the intermediate in the aqueous oxidation of the Si-H bond of Si(SiH3)3-H (a cluster model of silicon) by H2O2 with NH3, 3 further explicit waters, etchant at 1 mol/L, its parts already together, multistep oxidation; at this point: adduct by ωB97M-V/SMD//B3LYP-D4 => Si-H Wiberg bond order (bond to the leaving group) 0.74, IAO-derived charge of the silicon center 0.19 e, net atomic charge of the leaving H from IAO population analysis -0.26 e, new-bond Si–O Wiberg index 0.28
fourth transition state in the aqueous cleavage of the Si-H bond of Si(SiH3)(NH2)(OH)-H (a cluster model of silicon with nitrogen) by F⁻, 3 further explicit waters, etchant at 1 mol/L, associative path; at this point: Si-H breaks by ωB97M-V/SMD//B3LYP-D4 => Si-H Wiberg bond order (bond to the leaving group) 0.20, IAO-derived charge of the silicon center 1.47 e, net atomic charge of the leaving H from IAO population analysis -0.44 e
the second transition state in the aqueous cleavage of the Si-H bond of SiH2(GeH3)-H (a cluster model of SiGe) by F⁻, 3 further explicit waters, etchant at 1 mol/L, associative path; at this point: Si-H breaks and H transfer by ωB97M-V/SMD//B3LYP-D4 => Si-H Wiberg bond order (bond to the leaving group) 0.21, IAO-derived charge of the silicon center 0.85 e, net atomic charge of the leaving H from IAO population analysis -0.24 e
transition state in the aqueous cleavage of the Si-H bond of Si(SiH3)3-H (a cluster model of silicon) by HF with HCl, 3 further explicit waters, etchant at 1 mol/L, its parts already together, direct path with no adduct; at this point: Si-F forms, Si-H breaks and 2 H transfers by ωB97M-V/SMD//B3LYP-D4 => Si-H Wiberg bond order (bond to the leaving group) 0.70, IAO-derived charge of the silicon center 0.18 e, net atomic charge of the leaving H from IAO population analysis -0.24 e, Wiberg bond order of the Si–F bond being formed 0.17
SiHF₂-H dissolved in H2O, before any attack on the bond shown by the dash by ωB97M-V/SMD//B3LYP-D4 => Si-H Wiberg bond order (bond to the leaving group) 0.89, IAO-derived charge of the silicon center 1.54 e, net atomic charge of the leaving H from IAO population analysis -0.19 e, orbital energy of the HOMO -12.052 eV, E(LUMO) (may correspond to a diffuse state) 1.120 eV
first intermediate in the aqueous cleavage of the Si-H bond of Si(GeH3)2F-H (a cluster model of SiGe) by HF2⁻, 3 further explicit waters, etchant at 1 mol/L, associative path; at this point: adduct by ωB97M-V/SMD//B3LYP-D4 => Si-H Wiberg bond order (bond to the leaving group) 0.91, IAO-derived charge of the silicon center 0.88 e, net atomic charge of the leaving H from IAO population analysis -0.17 e
first transition state in the aqueous cleavage of the Si-H bond of Si(SiH3)(SnH3)(OH)-H (a cluster model of SiGeSn) by OH⁻, 3 further explicit waters, etchant at 1 mol/L, associative path; at this point: Si-O forms by ωB97M-V/SMD//B3LYP-D4 => Si-H Wiberg bond order (bond to the leaving group) 0.85, IAO-derived charge of the silicon center 0.67 e, net atomic charge of the leaving H from IAO population analysis -0.21 e, Wiberg bond order of the Si–O bond being formed 0.14
second intermediate in the aqueous cleavage of the Si-H bond of Si(OSiH3)2(SiH3)-H (a cluster model of silicon's native oxide) by HF2⁻, 3 further explicit waters, etchant at 1 mol/L, associative path; at this point: adduct by ωB97M-V/SMD//B3LYP-D4 => Si-H Wiberg bond order (bond to the leaving group) 0.85, IAO-derived charge of the silicon center 1.25 e, net atomic charge of the leaving H from IAO population analysis -0.21 e, new-bond Si–F Wiberg index 0.38
intermediate in the aqueous cleavage of the Si-H bond of Si(OH)-H on an edge of a ten-atom cage cut from silicon and capped with H, as on a (100) face (a cluster model of silicon) by water, 3 further explicit waters, in pure water, associative path; at this point: adduct by ωB97M-V/SMD//B3LYP-D4 => Si-H Wiberg bond order (bond to the leaving group) 0.85, IAO-derived charge of the silicon center 0.96 e, net atomic charge of the leaving H from IAO population analysis -0.20 e
intermediate in the aqueous cleavage of the Si-H bond of SiH(GeH3)F-H (a cluster model of SiGe) by F⁻, 3 further explicit waters, etchant at 1 mol/L, associative path; at this point: adduct by ωB97M-V/SMD//B3LYP-D4 => Si-H Wiberg bond order (bond to the leaving group) 0.90, IAO-derived charge of the silicon center 1.00 e, net atomic charge of the leaving H from IAO population analysis -0.20 e
second intermediate in the aqueous cleavage of the Si-H bond of Si(SiH3)(NH2)(OH)-H (a cluster model of silicon with nitrogen) by HF2⁻, 3 further explicit waters, etchant at 1 mol/L, associative path; at this point: adduct by ωB97M-V/SMD//B3LYP-D4 => Si-H Wiberg bond order (bond to the leaving group) 0.78, IAO-derived charge of the silicon center 1.28 e, net atomic charge of the leaving H from IAO population analysis -0.29 e, new-bond Si–F Wiberg index 0.43
first transition state in the aqueous oxidation of the Si-H bond of Si(OSiH3)3-H (a cluster model of silicon's native oxide) by H2O2 with H3O⁺, 3 further explicit waters, etchant at 1 mol/L, its parts already together, multistep oxidation; at this point: Si-O forms and 2 H transfers by ωB97M-V/SMD//B3LYP-D4 => Si-H Wiberg bond order (bond to the leaving group) 0.81, IAO-derived charge of the silicon center 1.61 e, net atomic charge of the leaving H from IAO population analysis -0.22 e, Wiberg bond order of the Si–O bond being formed 0.39
the second transition state in the aqueous oxidation of the Si-H bond of SiH2F-H by H2O2, 3 further explicit waters, etchant at 1 mol/L, multistep oxidation; at this point: 2 H transfers by ωB97M-V/SMD//B3LYP-D4 => Si-H Wiberg bond order (bond to the leaving group) 0.87, IAO-derived charge of the silicon center 1.07 e, net atomic charge of the leaving H from IAO population analysis -0.22 e
second transition state in the aqueous oxidation of the Si-H bond of Si(GeH3)2F-H (a cluster model of SiGe) by peracetic acid, 3 further explicit waters, etchant at 1 mol/L, multistep oxidation; at this point: H-O forms, Si-H breaks, O-O breaks and H transfer by ωB97M-V/SMD//B3LYP-D4 => Si-H Wiberg bond order (bond to the leaving group) 0.61, IAO-derived charge of the silicon center 0.94 e, net atomic charge of the leaving H from IAO population analysis -0.19 e
second transition state in the aqueous cleavage of the Si-H bond of Si(SiH3)3-H (a cluster model of silicon) by F⁻ with NH4⁺, 3 further explicit waters, etchant at 1 mol/L, its parts already together, associative path; at this point: Si-H breaks and H transfer by ωB97M-V/SMD//B3LYP-D4 => Si-H Wiberg bond order (bond to the leaving group) 0.22, IAO-derived charge of the silicon center 0.42 e, net atomic charge of the leaving H from IAO population analysis -0.23 e
second transition state in the aqueous cleavage of the Si-H bond of Si(OH)-H on an edge of a ten-atom cage cut from silicon and capped with H, as on a (100) face (a cluster model of silicon) by F⁻, 3 further explicit waters, etchant at 1 mol/L, associative path; at this point: Si-H breaks and 2 H transfers by ωB97M-V/SMD//B3LYP-D4 => Si-H Wiberg bond order (bond to the leaving group) 0.23, IAO-derived charge of the silicon center 1.08 e, net atomic charge of the leaving H from IAO population analysis -0.30 e